Si_Ga accompanied by added H near the interface of an a-SiO2 layer on a-InGaZnO4 (model #2), 4.2 Å into the amorphous InGaZnO4 from interface 1; HSE06 hybrid DFT (remark: one site in one model; not checked against measurements); binding energy (positive if bound) relative to interstitial H 5.0 Å into the amorphous InGaZnO4 (Fermi level at the VBM of amorphous InGaZnO4): -0.16 eV; binding energy (positive if bound) relative to interstitial H 5.0 Å into the amorphous InGaZnO4 (Fermi level at mid-gap of amorphous InGaZnO4): -0.16 eV; binding energy (positive if bound) relative to interstitial H 5.0 Å into the amorphous InGaZnO4 (Fermi level at the CBM of amorphous InGaZnO4): -0.16 eV